formula & symmetry & case & method & work function [eV] \\
\hline
yttrium scandium telluride (YSc$_{2}$Te) & Cmcm, orthorhombic & (041) surface plane & r²SCAN+rVV10 & 3.57 \\
V-Fe-Co compound VFe$_{4}$Co & P3m1, trigonal & (11$\bar{2}$0) surface plane & DFT-r2SCAN & 4.81 \\
B2 MnZn & Pm$\bar{3}$m, cubic & (210) surface plane & DFT-r2SCAN & 4.23 \\
Fe-Co-Ga compound Fe$_{8}$Co$_{2}$Ga & C2/m, monoclinic & (601) surface plane & DFT-r2SCAN & 4.81 \\